DFT results

- CmO2 (Fm-3m), Y substituting for Cm, 1 in 8: HSE06 hybrid DFT (remark: doubtful) density of states within about 0.4 eV of the Fermi level 0.225 states/eV per atom, spin polarisation near the Fermi level 100 %